K diffusing by the vacancy mechanism in MoC (space group P-6m2) (substitutional on the Mo site, paired with V_Mo) was studied in r2SCAN meta-GGA (remark: not checked against measurements; activation energies built on it missed their lab check), where its migration barrier (in all three dimensions) equals 4.53 eV and its top of the highest hop in which the guest moves (above the lowest guest-vacancy pair) equals 4.53 eV.

Within r2SCAN meta-GGA, Na diffusing by the vacancy mechanism in Ta2C (space group P-3m1) (substitutional on the Ta site, paired with V_Ta) (remark: not checked against measurements; activation energies built on it missed their lab check) is found to have a migration barrier (within the (001) plane) of 4.13 eV, a upper bound on the migration barrier (in all three dimensions) of 6.83 eV and a top of the highest hop in which the guest moves (above the lowest guest-vacancy pair) of 2.62 eV.

Interstitial Au diffusion in zinc-blende GaP (space group F-43m) (path: the lowest for long-range travel, charge -1) was studied in r2SCAN meta-GGA (remark: not checked against measurements), where its migration barrier equals 1.09 eV.

diffusion of the interstitial C along the coincidence interface of tetragonal MoSi2(110) with bcc Ta(110) (matched at 3:7 surface cells, rotated by 24.7°, Ta strained by 1.4% and -3.1%) was studied in GGA-PBEsol (remark: the same calculation in r2SCAN missed its lab check; an idealized interface; the defect probably lies lower away from the interface), where its migration barrier (along [-111]) equals 1.43 eV, its migration barrier (in the plane, perpendicular to [-111]) equals 1.43 eV, its migration barrier in the easiest direction minus the bulk's equals 1.03 eV and its migration barrier in the easiest direction minus the bulk's, plus the segregation energy equals -3.66 eV.

Sn migration by the vacancy mechanism in NbN (space group P-6m2) (on Nb's site, paired with a vacancy of Nb) was studied in r2SCAN meta-GGA (remark: not checked against measurements; activation energies built on it missed their lab check), where its migration barrier (within the (001) plane) equals 3.22 eV, its upper bound on the migration barrier (in all three dimensions) equals 3.41 eV and its top of the highest hop in which the guest moves (above the lowest guest-vacancy pair) equals 1.17 eV.

Ta migration by the vacancy mechanism in HfC (space group Fm-3m) (on Hf's site, paired with a vacancy of Hf) was studied in r2SCAN meta-GGA (remark: not checked against measurements; activation energies built on it missed their lab check), where its migration barrier (in all three dimensions) equals 6.45 eV and its top of the highest hop in which the guest moves (above the lowest guest-vacancy pair) equals 6.45 eV.

Mo diffusing by the vacancy mechanism in TiSi (space group Pnma) (replacing titanium, paired with a titanium vacancy, with b < c < a) was studied in optB86b-vdW on r2SCAN geometries (remark: not checked against measurements; activation energies built on it missed their lab check), where its migration barrier (along [010]) equals 3.75 eV, its upper bound on the migration barrier (in all three dimensions) equals 3.97 eV and its top of the highest hop in which the guest moves (above the lowest guest-vacancy pair) equals 3.75 eV.

Sn migration by the interstitial mechanism in NiSi2 (space group Fm-3m) was studied in optB86b-vdW on r2SCAN geometries (remark: not checked against measurements), where its migration barrier (in all three dimensions) equals 1.71 eV and its solution energy at the highest saddle (against bulk Sn) equals 6.64 eV.

Within RPBE on r2SCAN geometries, Rh diffusing by the vacancy mechanism in Ag (space group Fm-3m) (substitutional on the Ag site, paired with V_Ag) (remark: not checked against measurements) is found to have a migration barrier (in all three dimensions) of 1.20 eV, a top of the highest hop in which the guest moves (above the lowest guest-vacancy pair) of 1.20 eV and a solute-vacancy binding energy (positive if they attract) of -0.01 eV.

Within GGA-PBEsol, diffusion of the interstitial H along the coincidence interface of tetragonal WSi2(110) with Ta-terminated WC-type TaN(0001) (4:9 coincidence cell, rotation angle 0.2°, TaN strained by 3.1% and 2.3%) (remark: the same calculation in r2SCAN missed its lab check; an idealized interface) is found to have a migration barrier (along [-111]) of 0.66 eV, a migration barrier (in the plane, perpendicular to [-111]) of 0.66 eV, a migration barrier in the easiest direction minus the bulk's of 0.28 eV and a migration barrier in the easiest direction minus the bulk's, plus the segregation energy of -1.06 eV.

diffusion of the interstitial Cu in bulk rock-salt ZrN was studied in GGA-PBEsol (remark: not checked against measurements), where its migration barrier equals 0.89 eV.

Ir migration by the vacancy mechanism in TaN (space group P-6m2) (on N's site, paired with a vacancy of N) was studied in RPBE on r2SCAN geometries (remark: not checked against measurements; activation energies built on it missed their lab check), where its migration barrier (within the (001) plane) equals 3.62 eV, its upper bound on the migration barrier (in all three dimensions) equals 3.97 eV and its top of the highest hop in which the guest moves (above the lowest guest-vacancy pair) equals 3.62 eV.

Interstitial Rh diffusion in Ta4N5 (space group I4/m) was studied in r2SCAN meta-GGA (remark: not checked against measurements), where its migration barrier (along [001]) equals 4.30 eV, its upper bound on the migration barrier (in all three dimensions) equals 4.40 eV and its solution energy at the highest saddle (against bulk Rh) equals 7.33 eV.

Within r2SCAN meta-GGA, diffusion of the pair of substitutional Ag and a vacancy on Al sites along the Σ5 (310)[001] symmetric tilt grain boundary in CsCl-type IrAl (remark: not checked against measurements) is found to have a migration barrier (along [001]) of 1.26 eV.

Interstitial Ca diffusion in quartz-type GeO2 (path: the lowest for long-range travel along one line, charge +2) was studied in HSE06 hybrid DFT (remark: not checked against measurements), where its migration barrier equals 0.21 eV, its migration volume (positive if pressure raises the barrier) equals 1.7 Å³, its slope of the migration barrier with tensile biaxial strain in the (001) plane equals -20 meV/%, its slope of the migration barrier with tensile strain under uniaxial stress along [100] (minimum over orientations) equals -60 meV/% and its slope of the migration barrier with tensile strain under uniaxial stress along [100] (maximum over orientations) equals 23 meV/%.

diffusion of the pair of substitutional W and a vacancy on Ni sites along the Σ5 (310)[001] symmetric tilt grain boundary in CsCl-type NiAl was studied in r2SCAN meta-GGA (remark: not checked against measurements; a path might leave an antisite behind; a lower path may exist), where its migration barrier (along [1-30]) equals 4.07 eV, its migration barrier in the easiest direction minus the bulk's equals -0.30 eV and its migration barrier in the easiest direction minus the bulk's, plus the segregation energy equals -1.62 eV.

Interstitial Ta diffusion in VN (space group P-6m2) was studied in PBEsol on r2SCAN geometries (remark: not checked against measurements; a lower path may be missing), where its migration barrier (within the (001) plane) equals 3.54 eV and its solution energy at the highest saddle (against bulk Ta) equals 13.37 eV.

Co diffusing by the vacancy mechanism in TiSi2 (space group Cmcm) (replacing silicon, paired with a silicon vacancy, with a < c < b) was studied in optB86b-vdW on r2SCAN geometries (remark: not checked against measurements; activation energies built on it missed their lab check), where its migration barrier (within the (010) plane) equals 1.16 eV, its upper bound on the migration barrier (in all three dimensions) equals 2.39 eV and its top of the highest hop in which the guest moves (above the lowest guest-vacancy pair) equals 1.16 eV.

Within r2SCAN meta-GGA, B-vacancy-assisted migration of B-site Zn in zinc-blende BN (path: the lowest for long-range travel, charge -4) (remark: the pair may not be bound; not checked against measurements) is found to have a migration barrier of 3.25 eV, a migration volume (positive if pressure raises the barrier) of 0.7 Å³, a slope of the migration barrier with tensile biaxial strain in the (001) plane (minimum over orientations) of -145 meV/%, a slope of the migration barrier with tensile biaxial strain in the (001) plane (maximum over orientations) of 149 meV/%, a slope of the migration barrier with tensile strain under uniaxial stress along [110] (minimum over orientations) of -100 meV/% and a slope of the migration barrier with tensile strain under uniaxial stress along [110] (maximum over orientations) of 80 meV/%.

Within optB86b-vdW on r2SCAN geometries, Pd diffusing by the vacancy mechanism in MoSi2 (space group I4/mmm) (substitutional on the Mo site, paired with V_Mo) (remark: not checked against measurements; an upper bound; activation energies built on it missed their lab check) is found to have a migration barrier (within the (001) plane) of 5.85 eV, a upper bound on the migration barrier (in all three dimensions) of 6.75 eV and a top of the highest hop in which the guest moves (above the lowest guest-vacancy pair) of 4.52 eV.

diffusion of the pair of substitutional W and a vacancy on Si sites along the (110) twin boundary in MnP-type NiSi was studied in GGA-PBEsol (remark: not checked against measurements; a path might leave an antisite behind; may depend on the cell's width), where its migration barrier (along [001]) equals 1.59 eV, its migration barrier (along [1-10]) equals 1.59 eV, its migration barrier in the easiest direction minus the bulk's equals 0.21 eV and its migration barrier in the easiest direction minus the bulk's, plus the segregation energy equals -1.59 eV.

Os migration by the vacancy mechanism in W (space group Im-3m) (on W's site, paired with a vacancy of W) was studied in optB86b-vdW on r2SCAN geometries (remark: not checked against measurements), where its migration barrier (in all three dimensions) equals 1.60 eV, its top of the highest hop in which the guest moves (above the lowest guest-vacancy pair) equals 1.39 eV and its solute-vacancy binding energy (positive if they attract) equals 0.49 eV.

Mn diffusing by the vacancy mechanism in V2N (space group P-31m) (on the V sublattice, in a pair with one V vacancy) was studied in PBEsol on r2SCAN geometries (remark: not checked against measurements; activation energies built on it missed their lab check), where its migration barrier (within the (001) plane) equals 2.37 eV, its upper bound on the migration barrier (in all three dimensions) equals 2.70 eV and its top of the highest hop in which the guest moves (above the lowest guest-vacancy pair) equals 2.26 eV.

Within RPBE on r2SCAN geometries, Rh diffusing by the vacancy mechanism in HfN (space group Fm-3m) (substitutional on the N site, paired with V_N) (remark: not checked against measurements; activation energies built on it missed their lab check) is found to have a migration barrier (in all three dimensions) of 2.98 eV and a top of the highest hop in which the guest moves (above the lowest guest-vacancy pair) of 2.38 eV.

Within optB86b-vdW on r2SCAN geometries, Sc diffusing by the vacancy mechanism in AlRh (space group Pm-3m) (substitutional on the Rh site, paired with V_Rh) (remark: not checked against measurements; an upper bound; activation energies built on it missed their lab check) is found to have a migration barrier (in all three dimensions) of 3.57 eV and a top of the highest hop in which the guest moves (above the lowest guest-vacancy pair) of 1.80 eV.

W diffusing by the vacancy mechanism in TaB2 (space group P6/mmm) (substitutional on the Ta site, paired with V_Ta) was studied in RPBE on r2SCAN geometries (remark: not checked against measurements; activation energies built on it missed their lab check), where its migration barrier (within the (001) plane) equals 5.45 eV, its upper bound on the migration barrier (in all three dimensions) equals 7.72 eV and its top of the highest hop in which the guest moves (above the lowest guest-vacancy pair) equals 4.97 eV.

Ca migration by the vacancy mechanism in Ti2CN (space group I41/amd) (an ordered alloy, on Ti's site, paired with a vacancy of Ti) was studied in RPBE on r2SCAN geometries (remark: not checked against measurements; activation energies built on it missed their lab check), where its migration barrier (in all three dimensions) equals 4.09 eV and its top of the highest hop in which the guest moves (above the lowest guest-vacancy pair) equals 3.34 eV.

Within r2SCAN meta-GGA, Ag migration by the interstitial mechanism in anatase TiO2 (space group I41/amd) (path: the lowest for long-range travel, charge +1) (remark: not checked against measurements) is found to have a migration barrier of 0.83 eV, a migration volume (positive if pressure raises the barrier) of 5.3 Å³, a slope of the migration barrier with tensile biaxial strain in the (001) plane of 35 meV/%, a slope of the migration barrier with tensile strain under uniaxial stress along [100] (minimum over orientations) of -105 meV/% and a slope of the migration barrier with tensile strain under uniaxial stress along [100] (maximum over orientations) of 133 meV/%.

Interstitial Co diffusion in ferroelectric orthorhombic HfO2 (path: the lowest for long-range travel along one line, charge 0) was studied in HSE06 hybrid DFT (remark: a loosely converged saddle; not checked against measurements), where its migration barrier equals 1.62 eV and its migration volume (positive if pressure raises the barrier) equals 5.3 Å³.

Ga diffusing by the vacancy mechanism in TaSi2 (space group P6_222) (substitutional on the Si site, paired with V_Si) was studied in r2SCAN meta-GGA (remark: not checked against measurements; activation energies built on it missed their lab check), where its migration barrier (within the (001) plane) equals 0.74 eV, its upper bound on the migration barrier (in all three dimensions) equals 0.96 eV and its top of the highest hop in which the guest moves (above the lowest guest-vacancy pair) equals 0.56 eV.

Within r2SCAN meta-GGA, interstitial Mg diffusion in Ni2Si (space group Pnma) (short axis b, intermediate axis a, long axis c) (remark: not checked against measurements; the whole cell distorts, so it may depend on the cell's size) is found to have a migration barrier (along [010]) of 1.36 eV, a migration barrier (in all three dimensions) of 1.81 eV and a solution energy at the highest saddle (against bulk Mg) of 5.23 eV.

Within HSE06 on r2SCAN geometries, interstitial Ru diffusion in Ta4N3 (space group I4/mmm) (vacancy-ordered B1 superstructure) (remark: not checked against measurements; a lower path may be missing; a hybrid on so coarse a k-mesh is unreliable in a metal) is found to have a migration barrier (within the (001) plane) of 3.10 eV.